When Ti₅CS₄ [R-3m] is calculated with r2SCAN meta-GGA, the mean atomic volume is 13.9 A^3/atom.